First-principles data

Ga3Co4V (Cmcm), at 2.5 GPa; optPBE-vdW; net magnetic moment μ: 0.25 μB/atom